Simulation summary

With r2SCANh, we obtain for Li2BaNb2O7 (space group I4/mmm) a calculated lowest direct bandgap of 3.196 eV. Calculations on C10H14MgN4O8 (space group P-1) with HSE06+D3 yield a calculated lowest direct bandgap of 4.825 eV. With DFT-HSE06, we obtain for In4PSb3 (space group I-42m) (using the In4AsSb3 cell parameters) a calculated lowest direct bandgap of 0.310 eV. With r2SCANh+SOC, we obtain for cubic antiperovskite Ba3SnO (+1.5% equibiaxial strain in (001)) a calculated lowest direct bandgap of 0.433 eV, an E_strain of 4.369 meV/atom and an average in-plane normal stress (+ tensile, − compressive) of 1.304 GPa.